Simulation summary

With r2SCAN+D3(BJ), we obtain for an isolated sheet of ReWS4 (space group P-1, No. 2) (thickness 1 layer) an EA of 5.76 eV.

In the lab, Ga2O3 (C2/m) shows an electron affinity of 4 eV. Calculations on the (0001) surface plane of α-Ga2O3 (film 9.0 angstroms in thickness) with PBEsol+D3 yield an EA of 3.88 eV.

Calculations on the (100) surface plane of VTaO5 (space group P4/n, No. 85) (film 13.6 angstroms in thickness) with WC yield an EA of 5.66 eV.

Calculations on the (100) surface of Sr2ZnPAs (space group P21/m) (21.1 Å film) with DFT-PBEsol yield an EA of 2.63 eV.